Simulation summary

1. GaAlIn₃Y₃N₈ (Cm, No. 8): SevenNet-0+D3(BJ) (machine-learned potential) (remark: doubtful: the cell and its end members may not have kept one structure) E_mix (ref. Y₃In₃Al₂N₈ and Y₃In₃Ga₂N₈, both Cm) -7.178 meV/atom